Calculated properties

We ran rev-vdW-DF2 on SiMe3(OMe) adsorbed on W(110), with half a layer of O in threefold hollows (2×1) (coverage 0.88 per nm², reacted: split into SiC3H9 (on O) and CH3O (on W), 1 Si-O bond opened) (remark: not checked against measurements; other products may be lower) and found that its reactive adsorption energy from the gas (negative if exothermic) is -1.31 eV.
When the gas-phase reaction Zr(allyl)Cl3 → ZrCl3 + allyl is calculated with r2SCAN-D4//PBE0-D3(BJ) (remark: not checked against measurements), the bond dissociation enthalpy at 298 K is 248.4 kJ/mol.
We ran optB88-vdW//rev-vdW-DF2 on transfer of the cyclo-CH2CHCHCHCHCH ligand from the Rh adatom of Rh(cyclo-CH2CHCHCHCHCH)* to the Rh(111) surface (remark: this method puts whole depositions too far uphill) and found that its reaction energy (each species adsorbed separately) is -0.01 eV.
When Au on Hf's site in monoclinic HfO2 [P21/c] (charge +2, spin 1/2, about C1 symmetry, nucleus: O with 1 Au at 2.01 Å and 2 Hf at 2.16 to 2.22 Å, 2.64 Å from the atom with the most spin) is calculated with r2SCAN on HSE06 geometries, the quadrupole coupling eQVzz/h of ¹⁷O is -10.5 MHz and the net spin on the atom (in its Voronoi cell) is 0.042 electrons.
When the reaction Si-O + NH3 → Si-NH2 + H-O of one molecule with one Si-O bond in organosilicate glass (SiCOH) with CH3/Si = 2/3 (Si27C18O45H54 model) (before reaction, molecule next to a 1.61 Å scissile bond chosen as representative, where the attacked silicon has 4 O ligands and the leaving oxygen binds 2 Si at 145° to the bond) is calculated with r2SCAN+rVV10 (remark: the glass is a bond-switching model), the Bader charge of the attacked Si is 3.28 e, the Bader charge of the leaving O is -1.64 e, the Bader charge of the molecule's N is -1.20 e and the Bader charge of the transferred H is 0.39 e.
When an isolated pair of neutral P and Ti atoms (lowest electronic state found, relative to the separate atoms) is calculated with scalar-relativistic LDA (remark: not checked against measurements), the interaction energy (1.6 Å apart) is -0.139 eV, the interaction energy (1.8 Å apart) is -3.644 eV and the interaction energy (2 Å apart) is -4.647 eV.
We ran DD-RSH-CAM on substitutional Pd on the In site in zincblende indium arsenide (remark: a lower state may be missing; a charge may not be stable; a further charge may be stable; this method missed its lab check) and found that its highest stable charge is 0.00 e and its lowest stable charge is -1 e.
We ran r2SCAN meta-GGA on Mn on a Sc site at the Σ3 (112)[1-10] symmetric tilt grain boundary of L1_2-ordered Al3Sc (solute on the roomiest Sc site, 1.64 nm² of boundary per solute atom) (remark: not checked against measurements) and found that its segregation energy from a substitutional site in bulk Al3Sc (negative if bound) is -0.63 eV.
We ran r2SCAN meta-GGA on an O atom (bonded to 1 In and 3 Zn; 2.95 Å from the defect) at interstitial H (charge +1; as a hydroxyl; nearest metals Zn at 2.3 Å, Zn at 2.6 Å, Zn at 2.7 Å, In at 2.8 Å and In at 2.8 Å) in amorphous 4:2:3 indium-gallium-zinc oxide (remark: such values missed their lab check; a learned potential made the glass) and found that its quadrupole coupling C_Q of ¹⁷O is -3.14 MHz and its field-gradient asymmetry η is 0.22.
When interstitial F in amorphous InGaZnO4 of low density (4.75 g/cm³) (at a site where it rests at charge -1 as a fluoride ion, with F bonded to Zn at 2.02 Å, In at 2.17 Å, Fermi level at the conduction band minimum, against ½F2) is calculated with HSE06 hybrid DFT (remark: a learned potential made the glass; not checked against measurements; one site in one model), the formation energy (charge -1) is -3.62 eV.
We ran HSE06//r2SCAN+rVV10 on the reaction HBr(g) → Br(surface) + 1/2 H2(g) on initially clean Si(100)-p(2×2) with buckled dimers after adsorption of 5.1 Br atoms per nm² (1.18 nm² surface cell) (remark: r2SCAN+rVV10 missed its lab check on metals) and found that its mean reaction energy (from zero up to this coverage) is -1.73 eV.
When TlCu2Te2 [I4/mmm] (r²SCAN geometry) is calculated with r2SCAN + SOC, the ballistic conductance per area (across the (001) plane) is 0.116 ×10¹⁵ S/m², the ballistic conductance per area (across the (100) plane) is 0.344 ×10¹⁵ S/m², the ballistic conductance per area (across the (110) plane) is 0.355 ×10¹⁵ S/m², the ballistic conductance per area (across the (101) plane) is 0.334 ×10¹⁵ S/m² and the ballistic conductance per area (across the (111) plane) is 0.351 ×10¹⁵ S/m².
When a substrate-free ZrO2 film 8 cation layers thick, cut parallel to the (010) plane of the non-polar Pbcn crystal (bare slab, Miller indices for a 5.0 × 5.6 × 5.2 Å cell) is calculated with PBEsol on r2SCAN+rVV10 geometries (remark: not checked against measurements; the Pbcn crystal isn't quite a minimum; the film left that phase as it relaxed, and what it became depends on the search), the excess energy per surface area (mean of both faces, relative to the crystal) is 0.996 J/m², the energy relative to the bulk monoclinic (P21/c) phase is 362.1 meV per cation and the magnitude of the difference between its faces' vacuum levels is 0.00 eV.
We ran rev-vdW-DF2 on r2SCAN+rVV10 geometries on one CO molecule in densified non-crystalline SiO2 (diffusion bottleneck of a single cell, in an Si8O8 ring, centered 1.67 Å from the closest atom of the guest-free glass, closest contact d(C–O) = 2.42 Å) (remark: not checked against measurements; the glass is a bond-switching model) and found that its barrier to permeation (highest point of the easiest path through the glass, relative to the free gas) is 1.93 eV and its barrier to diffusion (highest point of the easiest path through the glass, relative to the lowest site) is 2.03 eV.
When an In atom (bonded to 6 O; 3.99 Å from the defect) at an O vacancy (charge +2; the missing O was bonded to 1 In, 2 Ga and 1 Zn; nearest metals Zn at 2.0 Å, In at 2.1 Å, Ga at 2.2 Å, Ga at 2.3 Å and In at 3.7 Å) in amorphous In-Ga-Zn oxide (In:Ga:Zn = 3:1:2) is calculated with LAK on r2SCAN geometries (remark: such values missed their lab check, which had only other elements; a learned potential made the glass; includes a lasting rearrangement of the glass), the quadrupole coupling C_Q of ¹¹⁵In is -149 MHz.
When a Cl atom (in Cl2Hf; bonded to Hf, and to Ti of the surface) of the adsorbed product of the step HfCl3* → HfCl2* + Cl* (earlier: HfCl4 dissociates at its bond to Cl) on bare anatase TiO2(101) (coverage 0.86 per nm²) is calculated with PBEsol ΔSCF on r2SCAN+rVV10 geometries (remark: its lab check passed, but had no case like this; the product may have lower forms), the core-level Cl 2p3/2 binding energy (from the vacuum level of the adsorbate-free surface, calibrated to one measured line) is 204.27 eV.